First-principles data

Compound  Symmetry  Functional  Formation enthalpy [eV/atom]
AsSeY2  I4_1/amd  DFT (r2SCAN)  -1.98